Calculated properties

an adatom of Pd on free-standing monolayer 1T-HfS2 / rev-vdW-DF2 (remark: not checked against measurements) / neutral-state formation energy with face-centred cubic palladium as the reference phase: 0.61 eV
α-quartz silica (space group P3₂21), F–C defect pair (FO–CSi), charge +1, atom: C with 3 O at 1.28 to 1.29 Å, part of the defect / r2SCAN ΔSCF (remark: such values missed their lab check; less sure, as charge may have moved towards the hole) / C 1s core-level binding energy shift relative to substitutional C on the Si site in charge state 0: 1.12 eV / final-state contribution to the C 1s core-level shift relative to C on the Si site in charge state 0: -0.10 eV
YMgGa (space group P6̄2m), r2SCAN lattice parameters and atomic positions / HSE / specific Sharvin conductance, (0001) plane: 0.101 ×10¹⁵ S/m² / specific Sharvin conductance, (101̄0) plane: 0.0485 ×10¹⁵ S/m² / specific Sharvin conductance, (112̄0) plane: 0.0474 ×10¹⁵ S/m² / specific Sharvin conductance, (101̄1) plane: 0.0888 ×10¹⁵ S/m²
reaction Ir(EtCp)(chd)* → Ir(cyclo[CH2CHCHCHCHCH])(EtCp)* + H* on Ir(111) precovered with 7.4 O per nm², 1.61 nm² cell, chd: 1,3-cyclohexadiene / rev-vdW-DF2 / d(C–H) at the transition state for the bond being cleaved: 1.48 Å / absolute value of the transition-state imaginary frequency, frozen slab: 630 1/cm / net Bader charge of the adsorbate at the transition state: 0.72 e / ZPE correction to the forward barrier: -0.13 eV
ruthenium aluminide (space group Pm3̄m), 1/2[11̄1](110) slip, stretched by 3% perpendicular to the plane, with the work term for that constant stress included / RPBE on r2SCAN geometries (remark: not checked against measurements) / γus (normal relaxation only): 784 mJ/m² / GSFE at full slip (normal relaxation only): 415 mJ/m²
GaAs (space group F-43m), Mg on Ga's site at the As core of the Lomer edge dislocation, Burgers vector 1/2⟨110⟩, line along ⟨110⟩, glide plane (001), core structure: 5/7 ring, one defect per 16.0 Å of line / r²SCAN (remark: the crystal between the cell's cores is strongly sheared) / nearest-neighbor distance of Mg at the dislocation core, charge state -1: 2.62 Å / Löwdin charge on Mg at the dislocation core in charge state -1: 1.40 e / distance of the lowest-energy site from the dislocation core centre, charge state -1: 3.1 Å / excess Voronoi volume of its most stable site in the clean dislocation core, for charge state -1: 18.9 %
additional Li atom in porous low-k organosilicate (SiCOH) containing two CH3 groups for every three Si, q = 0, average of the lowest-energy sites of the cells / HSE06 on r2SCAN geometries (remark: not checked against measurements; the glass is a bond-switching model) / solution energy relative to a free Li atom: -0.47 eV
cyclo[CH(O)CHCHCHCH]* on Mo(110) / rev-vdW-DF2 / net Bader charge of the adsorbate: -1.53 e / work function change upon adsorption at one adsorbate per 1.12 nm²: -0.59 eV / upper end of the adsorbate's harmonic vibrational spectrum: 3059 1/cm
amorphous TiO₂ with 4.1×10¹⁴ OH/cm², dimethylbis(methylcyclopentadienyl)hafnium adsorbed, 1.46 nm² surface unit cell / r2SCAN+rVV10 (remark: not checked against measurements; one patch of a glass that a learned potential made) / adsorption energy for molecular (undissociated) adsorption, negative if favorable: -1.21 eV
an extra Ru atom in porous organosilicate glass (SiCOH) with two methyl groups to three Si, charge 0, mean over cells / DD-PBE0 on r2SCAN geometries (remark: not checked against measurements; the glass is a bond-switching model; charge or spin leaves the guest in some cells; an electronic state is unsure; a lower path may be missing; a saddle is unconfirmed) / diffusion barrier for 10 Å of travel starting at the global-minimum site: 3.67 eV
tungsten (space group Im3̄m), niobium replacing tungsten at the pure screw (1/2)⟨111⟩ dislocation, slip vector 1/2⟨111⟩, line sense along ⟨111⟩, one defect per 8.2 Å of dislocation length / r2SCAN on PBEsol geometries (remark: this method missed its lab check; only the best place tried, as it's hardly bound or is repelled) / binding energy to the dislocation (positive = attractive): 0.03 eV
reaction Rh(acac)(CO)* → Rh(acac)* + CO* on Si-terminated MnP-type RhSi(011) (axes b < a < c), acac: acetylacetonate / harmonic transition-state theory on optB88-vdW//rev-vdW-DF2 (remark: the same calculation in rev-vdW-DF2 missed its lab check on barriers) / log10 of the forward rate coefficient in s⁻¹ at 200 °C: 2.1 / log10 of the forward rate coefficient in s⁻¹ at 300 °C: 3.9 / log10 of the forward rate coefficient in s⁻¹ at 400 °C: 5.1 / log10(k_rev/s⁻¹) at 300 °C, per site at unit coverages: 5.4